Task: estimate the r²SCAN result for In2PbO5 (Pnma, #62) (no spin).
Answer: formation energy -1.4 eV atom⁻¹

Task: estimate the r2SCAN+rVV10 result for PdPtBi2 (P-3m1).
Answer: formation energy -0.3 eV atom⁻¹

Q: What does r²SCAN give for Zn2Ge2AsP3 (C2, #5)?
A: The formation energy is -0.3 eV atom⁻¹.

Q: What does r²SCAN give for SnNi3La3 (P6_3/m, #176)?
A: The formation energy is -0.5 eV atom⁻¹.

Task: estimate the r²SCAN result for μ-Co6Nb7.
Answer: formation energy -0.1 eV atom⁻¹

Q: What does r²SCAN give for ZnCuIr (C2/m, #12)?
A: The formation energy is -0.1 eV atom⁻¹.

Q: What does r²SCAN give for Pb2P3O10 (Cm)?
A: The formation energy is -2.0 eV atom⁻¹.

Task: estimate the PBEsol result for Ni3W (Pmmn, #59).
Answer: formation energy -0.1 eV atom⁻¹

Task: estimate the r²SCAN result for Zr5Sc2O13 (R3, #146).
Answer: formation energy -3.7 eV atom⁻¹

Q: What does r²SCAN give for VIr2Al8 (Immm)?
A: The formation energy is -0.6 eV atom⁻¹.

Task: estimate the HSE06 result for NdZnSbO (P4/nmm).
Answer: formation energy -1.8 eV atom⁻¹

Q: What does r2SCAN+rVV10 give for TmTe (Fm-3m, #225)?
A: The formation energy is -1.4 eV atom⁻¹.